First-principles data

We ran ωB97M-V//r2SCAN+rVV10 on BCl3 adsorbed on amorphous SiO2 with 4.1 F per nm² (coverage 0.69 per nm², intact) (remark: not checked against measurements; one small patch, and a learned potential made the glass; the surface is metastable, as it has a lower form; at best metastable, as a reacted form is lower in r2SCAN+rVV10) and found that its adsorption energy (negative if bound) is -0.54 eV.